At the r2SCAN level, Al$_{16}$Ni$_{3}$Sc$_{4}$ (space group P4/mmm) shows a mean Bader charge (Sc) of 1.34 e, a mean Bader charge (Ni) of -3.46 e and a mean Bader charge (Al) of 0.31 e.

According to HSE06, Sn$_{2}$Mg$_{2}$Rb$_{3}$Cs (space group Pm) has a calculated least direct gap of 0.68 eV, a calculated band gap with spin-orbit coupling of 0.50 eV and a calculated least direct gap with spin-orbit coupling of 0.68 eV.

At the r2SCAN level, Nb$_{3}$LaBa$_{4}$O$_{12}$ (space group Fmm2) shows a density of 6.33 g/cm³.

According to r2SCAN, SnSmLi (space group P6$_{3}$mc) has a permittivity at 633 nm (ε1) of 1.6 and a permittivity at 633 nm (ε2) of 20.